Calculated properties

DFT-r2SCAN gives Co diffusion along the bcc Nb Σ5[001](310) STGB (remark: this method missed its lab check; metastable, as the host can rebuild around the defect) a ΔE for moving the solute from its most stable bulk Nb site to the segregation site (negative = downhill) of -0.11 eV.